Simulation summary

CaY5Mg4 (space group P4/mmm) by r2SCAN → d ln μ/d ln V of the magnetic moment μ -0.23, bulk modulus 38.3 GPa
RuAl6Ge2 (space group P-62m) by r2SCAN → modulus of rigidity 45.2 GPa, elastic modulus 117 GPa, Poisson coefficient 0.30, density ρ 4.59 g cm⁻³, bulk modulus 94.7 GPa, A^U 0.10
CsCoHfS3 (space group P21/m) by r2SCAN → magnitude of CQ(Co) 18.7 MHz, frequency of the uppermost Co NQR line 3.95 MHz, electric field gradient Vzz at Hf 4.63 ×10²¹ V/m², quadrupole asymmetry parameter for hafnium 0.95, magnitude of CQ(Hf) 377 MHz, frequency of the uppermost Hf NQR line 72.9 MHz
CrMnAs (space group P4/nmm) by r2SCAN → maximum ρλ over the transport axes 151 ×10⁻¹⁶ Ω m²
Y3Fe7Ga2 (space group R-3m) by r2SCAN → μ_0M_s 0.82 T, spin polarization at EF -31 %
Li2AgNpO6 (space group C2/m) by r2SCAN (remark: Its Ag is formally divalent, but has no moment here. Opposed spins weren't tried, and may lie lower and have a far wider gap, so this state and its values may be false) → enthalpy of formation -1.91 eV atom⁻¹
Ba2AgSb (space group Amm2) by r2SCAN+rVV10 → DOS at EF with SOC 0.08 per eV per atom
Y3PtZn3 (space group Imm2) by r2SCAN → μ_0M_s 0.034 T, spin polarization at EF 4 %
LaPdCuAl2 (space group P4/nmm) by r2SCAN → average La Bader charge 1.50 e, average Pd Bader charge -1.67 e, average Cu Bader charge -1.97 e, average Al Bader charge 1.07 e
La2AuAl (space group P21/m) by r2SCAN → average La Bader charge 1.23 e, average Au Bader charge -2.32 e, average Al Bader charge -0.14 e
Y6Au5Ga (space group Immm) by r2SCAN → imaginary part of the interband dielectric function at 0.5 eV 72, imaginary part of the interband dielectric function at 0.75 eV 45, imaginary part of the interband dielectric function at 1 eV 23, imaginary part of the interband dielectric function at 1.25 eV 13, imaginary part of the interband dielectric function at 1.5 eV 11, imaginary part of the interband dielectric function at 2 eV 9.8
CuAl (space group P-6m2) by r2SCAN → reflectance at a wavelength of 450 nm 71 %, reflectance at a wavelength of 550 nm 68 %, reflectance at a wavelength of 633 nm 68 %, reflectance at a wavelength of 650 nm 68 %
LaPdBr (space group P-3m1) by r2SCAN + spin-orbit coupling → energy separation of the spin-split valence bands 0.00 meV, k-linear spin-splitting coefficient of the valence band 0.00 eV Å, conduction-band spin splitting 0.00 meV, conduction-band spin-splitting constant α 0.00 eV Å
NiRh3Pt12 (space group P4/mmm) by r2SCAN → density ρ 19 g cm⁻³
Mn23C6 (space group Fm-3m) by r2SCAN → Bader volume averaged over Mn sites 10.7 Å³, Bader volume averaged over C sites 9.4 Å³
Ca2NiGa3 (space group P63/mmc) by r2SCAN → plasma energy ħω_p 3.88 eV, rms electron group velocity at EF 5.65 ×10⁵ m/s, bulk resistivity × electron mean free path 19.3 ×10⁻¹⁶ Ω m², lowest free-carrier plasma energy 3.24 eV, maximum plasma frequency 4.17 eV, ρ × λ (best axis) 17.6 ×10⁻¹⁶ Ω m²